DFT results

We ran DFT (r2SCAN) on a (010)-oriented surface of PSbSnSr2 (#11) (t_film = 4.4 Å) and found that its ionisation energy is 4.10 eV.

When a two-dimensional crystal of arsenic triselenide is calculated with DFT (r2SCAN), the ionisation energy is 5.50 eV.